Computed values

PET-OMat-S (machine-learned potential) run on Mg2SbBr (R-3m) finished: min. optical phonon freq. at Γ (imag. as negative) = -55.89 cm^-1
PET-OMAD-S (machine-learned potential) run on fluorite-type ScH2 (Fm-3m) finished: min. optical phonon freq. at Γ (imag. as negative) = 1043 cm^-1